An O atom (bonded to 3 In at 2.03 to 2.12 Å) in a-InGaO (In:Ga = 2:1) (non-defective cell, melt-quench realization 4) was studied in r2SCAN with semicore states (remark: such values missed their lab check; a learned potential made the glass), where its oxygen-17 quadrupolar coupling C_Q equals 5.46 MHz.

Within RPBE//r2SCAN+rVV10, the reaction HCl(g) → HCl(surface, split or whole) on β-Si3N4(10-10) surface bearing 4.5 NH2 and 4.5 NH per nm², with 0.8 HCl per nm² adsorbed (in-plane supercell area: 1.32 nm2) (remark: not checked against measurements) is found to have an average reaction energy from zero to this coverage of -1.00 eV.

Within rev-vdW-DF2, atomic C adsorbed on Si-terminated tetragonal WSi2(112) precovered with 14.5 Si per nm² (1.24 nm² cell) (remark: this method missed its lab check on clean surfaces; the surface itself rearranges; the search may have missed a lower arrangement of the layer) is found to have an adsorption energy difference from the bare surface (positive if weaker) of -1.21 eV.

Within TASK, H_i near Al2O3/As-terminated GaAs(001) (7.3 Å into the GaAs from interface 2, the lower As-terminated (001) face of GaAs against Al2O3, bonded to 1 As + 1 Ga at charge +1, bonded to 1 Ga at charge -1) (remark: one site in one model; a metastable level in HSE06; its depth differs with its charge; the same calculation in HSE06 missed its lab check) is found to have an Et − Ev (0/-1), GaAs of 0.50 eV.